DFT results

formula & functional & remark & energy cost of moving from the fcc to the hcp hollow [eV] \\
\hline
isolated C adatom on Ru(0001) & r2SCAN+rVV10 & the program warned about an electronic state & -0.607 \\
single Ir adatom on a 3% biaxially stretched Ir(111) surface & r2SCAN+rVV10 & - & -0.148 \\